Simulation summary

| Compound | Space group | Functional | Result |
|---|---|---|---|
| triclinic C32H26N2O4 | P-1 | r2SCAN+rVV10 shifted to the HSE06 gap | long-wavelength index of refraction 2.16; ε∞ 4.68; n at 589 nm 2.05; birefringence Δn at long wavelengths 1.068; Δn at 589 nm 0.979; energy at which direct absorption first reaches 1 per micrometre 1.39 eV |
| Cu2FeInTe4 | I-4 | r2SCAN+rVV10 | bulk modulus B 55 GPa |